Task: estimate the DFT-PBEsol result for adsorbed atomic N on the (0001) surface of Ru [P63/mmc] (unreconstructed, with the A step (close-packed, with a square microfacet), on the vicinal (01-19) surface with terraces 10.5 Å wide on average, between A and B steps in turn, one N per 8.1 Å of step, with N at the step, in an hcp hollow, bonded to 1 Ru of the terrace and 2 Ru of the step's foot) (remark: not checked against measurements; on a coarse k-mesh; may be a saddle).
Answer: relative energy (lowest-energy step site set to zero) 0.27 eV